DFT results

We ran r²SCAN+D3(BJ) on bismuth rhodium iodide (BiRhI6) [C2, no. 5] and found that its shortest I nearest-neighbour distance is 2.692 angstrom and its distance from iodine to the furthest atom in its first coordination sphere is 3.052 angstrom.